HSE gives Fᵢ–V_Ga in wurtzite GaN (P6₃mc) (charge -1, spin 1/2, about C1 symmetry, nucleus: Ga with 4 N at 1.92 to 1.96 Å, 1.92 Å from the atom with the most spin) (remark: the isotropic part lacks core polarization) a smallest-magnitude principal value of the ⁶⁹Ga hyperfine tensor of -102 MHz, an intermediate-magnitude principal value of the ⁶⁹Ga hyperfine tensor of -105 MHz and a ⁶⁹Ga A-tensor eigenvalue of largest magnitude of -107 MHz.
HSE gives a C_O center in β-Ga₂O₃ (C2/m) (charge +3, spin 1/2, on the O site with 3 Ga at a mean 1.91 Å, about C1 symmetry, nucleus: Ga with 4 O at 1.79 to 1.94 Å, 2.67 Å from the atom with the most spin) (remark: this charge is never the stable one; the isotropic part lacks core polarization) a smallest-magnitude principal value of the ⁶⁹Ga hyperfine tensor of 71.4 MHz, an intermediate-magnitude principal value of the ⁶⁹Ga hyperfine tensor of 71.8 MHz and a ⁶⁹Ga A-tensor eigenvalue of largest magnitude of 85.8 MHz.